Calculated properties

| Formula | Symmetry | Case | Theory | Result |
|---|---|---|---|---|
| CrIrTe | Cmcm | +1.2% shear strain between [010] and [001] | r²SCAN+D3(BJ) | lowest optical phonon at the zone centre (negative if imaginary) 78.84 cm⁻¹ |
| Ba₂BiNbO₆ | C2/m, no. 12 | - | DFT-PBEsol | lowest optical phonon at the zone centre (negative if imaginary) 62.41 cm⁻¹; mean electronic relative permittivity 6.063; long-wavelength refractive index (mean over directions) 2.462 |
| LaNiRuSi₂ | I4̄m2, no. 119 | with the lattice vectors of LaNiRuGe₂ | DFT-r2SCAN | lowest optical phonon at the zone centre (negative if imaginary) 117.6 cm⁻¹; resistivity from phonons at 300 K (in the basal plane) 35.90 μΩ cm; resistivity from phonons at 300 K (along c) 18.69 μΩ cm; electron-phonon coupling constant λ 0.361; electrons' mean free path at 300 K 5.696 nm |
| ZrCuGa₂ | P4/mmm, no. 123 | under 1.5 GPa pressure | PET-MAD-S 1.6 (machine-learned potential) | lowest optical phonon at the zone centre (negative if imaginary) 81.43 cm⁻¹ |
| SrThF6 | Fm-3m | - | DFT-r2SCAN | lowest optical phonon at the zone centre (negative if imaginary) 25.73 cm⁻¹; mean electronic relative permittivity 1.796; long-wavelength refractive index (mean over directions) 1.340; birefringence (extraordinary less ordinary index) 0.000 |
| CaNi₂Ga | P6₃/mmc, no. 194 | - | DFT-PBEsol | lowest optical phonon at the zone centre (negative if imaginary) 45.42 cm⁻¹; resistivity from phonons at 300 K (in the basal plane) 8.879 μΩ cm; resistivity from phonons at 300 K (along c) 37.11 μΩ cm; electron-phonon coupling constant λ 0.322; electrons' mean free path at 300 K 8.444 nm |
| ordered RhSn₁.₅Ge₀.₅ | Fmm2, no. 42 | with the lattice vectors of Rh₂InSn₃ | DFT-r2SCAN | lowest optical phonon at the zone centre (negative if imaginary) -32.72 cm⁻¹ |
| Ta₄Nb₂C₃ | P3m1, no. 156 | - | DFT-PBEsol | lowest optical phonon at the zone centre (negative if imaginary) 59.83 cm⁻¹; resistivity from phonons at 300 K (in the basal plane) 19.94 μΩ cm; resistivity from phonons at 300 K (along c) 17.49 μΩ cm; electron-phonon coupling constant λ 0.181; electrons' mean free path at 300 K 15.56 nm |
| CuRhO₂ | P6₃/mmc, no. 194 | - | DFT-PBEsol | lowest optical phonon at the zone centre (negative if imaginary) 40.04 cm⁻¹; mean lattice thermal conductivity at 300 K 55.23 W/(m K); lattice thermal conductivity across the c axis at 300 K 57.11 W/(m K); lattice thermal conductivity along the c axis at 300 K 51.49 W/(m K); mean lattice thermal conductivity at 300 K with a single isotope of each element 56.21 W/(m K) |
| Ti5WSb2 | P-4m2 | - | PET-OMat-S (machine-learned potential) | lowest optical phonon at the zone centre (negative if imaginary) 90.01 cm⁻¹ |
| ordered Sn₀.₁₂₅Ge₀.₁₂₅Si₀.₇₅ | P3m1, no. 156 | - | DFT (LDA) | lowest optical phonon at the zone centre (negative if imaginary) 55.39 cm⁻¹ |
| InGa5As6 | P31m | - | DFT-r2SCAN | lowest optical phonon at the zone centre (negative if imaginary) 56.51 cm⁻¹ |
| CuBiW₂O₈ | P1, no. 1 | - | DFT-r2SCAN | lowest optical phonon at the zone centre (negative if imaginary) 41.82 cm⁻¹; mean electronic relative permittivity 6.020; long-wavelength refractive index (mean over directions) 2.454 |
| BaPtAu₄ | Cmmm, no. 65 | - | HISS | lowest optical phonon at the zone centre (negative if imaginary) 43.10 cm⁻¹ |
| ordered Mg₀.₅Cd₀.₅S | Pmmn, no. 59 | - | DFT-r2SCAN | lowest optical phonon at the zone centre (negative if imaginary) 64.47 cm⁻¹; mean lattice thermal conductivity at 300 K 3.502 W/(m K); mean lattice thermal conductivity at 300 K with a single isotope of each element 3.520 W/(m K) |
| β-MoSi2 | P6222 | - | PET-OMAD-S (machine-learned potential) | lowest optical phonon at the zone centre (negative if imaginary) 184.4 cm⁻¹ |